DFT results

α-cristobalite SiO2(101) with 4.9 single silanols per nm², band of the wag of NH2 bonded to N (mixed with the antisymmetric Mo-Cl stretch of Cl bonded to Mo; skeletal bend at Mo bonded to three Cl, N and O; one mode per cell) at the reacting site after the step O-MoCl4* + N2H4 → O-MoCl3(NHNH2)* + HCl (earlier: MoCl5 binds at O-H and loses Cl as HCl), 1.6 nm² cell by r2SCAN+rVV10 (remark: such values missed their lab check in r2SCAN+rVV10; the product may have lower forms) => harmonic wavenumber 458 cm-1